Calculated properties

Calculations on the gallium-scandium pair (Ga_Si–Sc_Si) in 4H-SiC (4H polytype, charge -1, spin 1/2, on the hexagonal site of Si and the quasi-cubic site of Si, about Cs symmetry, nucleus: C with 3 Si at 1.82 to 1.85 Å and 1 Sc at 2.10 Å, 3.59 Å from the atom with the most spin, mean of 2 alike) with PBEsol on HSE06 geometries yield an A_iso(¹³C) of 2.06 MHz, an axial component b of the carbon-13 hyperfine tensor (A∥ = a + 2b) of 4.13 MHz and a net spin within the atom's Voronoi cell of 0.040 electrons.

Calculations on the beryllium-hydrogen pair (Be_C–H_i) in cubic diamond (C) (charge 0, spin 1/2, about Cs symmetry, nucleus: C with 3 C at 1.50 to 1.52 Å and 1 Be at 1.58 Å, 2.74 Å from the atom with the most spin, mean of 2 alike) with HSE (remark: probably depends on the cell's size) yield an A_iso(¹³C) of 6.02 MHz, an axial component b of the carbon-13 hyperfine tensor (A∥ = a + 2b) of 5.72 MHz, a net spin within the atom's Voronoi cell of 0.039 electrons, an atomic s spin population ρs (PAW sphere) of 0.002 electrons and a site-projected net spin of p character (PAW sphere) of 0.029 electrons.